First-principles data

Task: estimate the r²SCAN+rVV10 result for Au2GeSeS2 [Cmc21].
Answer: ρ 7.15 g/cm3, energy above the lowest-energy combination of other phases 67 meV/atom and atomisation energy per atom 3.59 eV atom⁻¹

Q: What does DFT (r2SCAN) give for RbSc2F7 [Cmmm]?
A: The ρ is 3.58 g/cm3, the energy above the lowest-energy combination of other phases is -10 meV/atom and the atomisation energy per atom is 5.56 eV atom⁻¹.

Q: What does DFT (r2SCAN) give for Mg2Nb2O7 [P21/c]?
A: The ρ is 4.62 g/cm3, the energy above the lowest-energy combination of other phases is 44 meV/atom and the atomisation energy per atom is 6.24 eV atom⁻¹.

Task: estimate the DFT (r2SCAN) result for Sr3Ni2O5 [Immm].
Answer: ρ 5.64 g/cm3 and atomisation energy per atom 5.11 eV atom⁻¹

Task: estimate the DFT (r2SCAN) result for FeAl5 [I4/mcm].
Answer: ρ 3.37 g/cm3, energy above the lowest-energy combination of other phases 53 meV/atom, atomisation energy per atom 3.87 eV atom⁻¹ and DOS(E_F) 0.32 per eV per atom

Q: What does DFT (r2SCAN) give for Cs2Li2SiO4 [P-1]?
A: The ρ is 4.30 g/cm3, the energy above the lowest-energy combination of other phases is -24 meV/atom and the atomisation energy per atom is 4.66 eV atom⁻¹.

Task: estimate the DFT (r2SCAN) result for Y4Pd15Bi [P4/mmm].
Answer: ρ 10.43 g/cm3, energy above the lowest-energy combination of other phases 0 meV/atom, atomisation energy per atom 4.76 eV atom⁻¹ and DOS(E_F) 0.24 per eV per atom

Q: What does DFT (r2SCAN) give for CaAgAsO4 [Cmcm]?
A: The ρ is 4.91 g/cm3, the energy above the lowest-energy combination of other phases is -5 meV/atom and the atomisation energy per atom is 4.58 eV atom⁻¹.